Within LDA, the (10-10) face of CdSe$_4$Sn$_3$ in R-3m (3.6 Å film) is found to have an electron affinity of 4.73 eV.

The (010) face of CdMg$_5$S$_6$ in C2/m (11.1 Å film) was studied in r²SCAN, where its electron affinity equals 3.12 eV.

The (100) surface of Cd5S3Se2 in Immm (7.7 Å film) was studied in PBEsol, where its electron affinity equals 4.97 eV.

Within r²SCAN+D3(BJ)-ATM, a nanosheet of Br$_2$S$_2$Zr in P-1 (2 layers) is found to have an electron affinity of 4.58 eV.

A (100) film of RbMgAgTe2 (about 9 Å thick, with Se for the outermost Te) was studied in PBEsol, where its electron affinity equals 2.86 eV.

The (11-20) face of ordered In$_{0.25}$Al$_{0.75}$P$_{0.5}$Sb$_{0.5}$ in R3m (6.3 Å film) was studied in PBEsol+D3, where its electron affinity equals 4.76 eV.

The (001) face of PbTe$_4$Y$_2$ in C2/m (6.8 Å film) was studied in BEEF-vdW, where its electron affinity equals 5.24 eV.

The (110) face of AgBi$_3$Br$_2$O$_4$ in Amm2 (5.9 Å film) was studied in vdW-DF3-opt1, where its electron affinity equals 3.33 eV.

Within r²SCAN, the (11-20) surface of In2Ga2AsSb3 in P3m1 (11.0 Å film) is found to have an electron affinity of 4.01 eV.

Within r²SCAN+rVV10, the (001) face of CuGaOS in P2$_1$/c (14.7 Å film) is found to have an electron affinity of 3.99 eV.

The (11-20) face of AlBN$_2$ in R3m (5.7 Å film) was studied in sX-LDA, where its electron affinity equals 2.66 eV.

The (11-20) face of AsF$_6$In in R-3 (3.8 Å film) was studied in HSE06, where its electron affinity equals 3.08 eV.